Computed values

B3GaN4 in P3m1 was studied in DFT-r2SCAN, where its mass per unit volume equals 4.575 g/cm³, its average nearest-neighbour interatomic distance equals 1.583 Å, its lattice parameter a equals 2.707 Å, its unit-cell parameter c equals 9.049 Å and its average N-site bond length (first coordination sphere) equals 1.623 Å. monoclinic CsLiMgO₂ in C2/m was studied in DFT-PBEsol, where its mean atomic volume equals 15.0 Å^3/atom. Within HISS, Cd4SnSe5 in I4/mmm is found to have a mean atomic volume of 23.6 Å^3/atom. Within DFT (LDA), tetragonal FeCu₃ in P4/mmm is found to have a mean atomic volume of 11.0 Å^3/atom. cubic Nb₂VMo in Fm3̄m was studied in BLYP, where its elastic stiffness coefficient c44 equals 18.12 GPa, its Hill-averaged Poisson ratio equals 0.414, its speed of sound (longitudinal, polycrystalline) equals 5.248 km s⁻¹, its polycrystalline transverse sound velocity equals 2.008 km s⁻¹ and its Debye temperature (elastic) equals 263.5 K. Within DFT-r2SCAN, tetragonal AgTi₂As₃ in P4̄m2 is found to have a mass per unit volume of 6.848 g/cm³, an average nearest-neighbour interatomic distance of 2.638 Å, a lattice parameter a of 3.654 Å, a unit-cell parameter c of 7.782 Å and a mean bond length between the Ag site and its 8 nearest neighbours of 2.729 Å. Within DFT-r2SCAN, rhombohedral HgGa₄P₄Se in R3m (remark: without LO-TO splitting) is found to have a highest optical phonon frequency at Γ of 378 cm-1. Within DFT-HSE06, cubic Mn₃Pb in Fm3̄m (remark: not the ground state) is found to have a N(E) within ~0.2 eV of E_F of 0.705 states/eV per atom, a spin polarization P close to the Fermi level of -59.79 % and a maximum spin magnetic moment on a single atom of 4.446 Bohr magnetons. orthorhombic Ta₅Cu in Cmmm was studied in PET-MAD-S 1.6 (machine-learned potential), where its mean atomic volume equals 17.1 Å^3/atom. Within DFT-r2SCAN, InGa3PSb3 in P3m1 (+1% uniaxial strain along [0001]) is found to have a mean transverse strain ε_trans of -0.184 %. Within BEEF-vdW, orthorhombic MgLa₂O₄ in Imma (remark: doubtful) is found to have a directionally averaged hole effective mass (harmonic mean) of 1.348 m_e. tetragonal CaBeF₄ in I4₁/a (+1.8% shear strain between [110] and [001]) was studied in optPBE-vdW, where its calculated lowest direct bandgap equals 8.083 eV.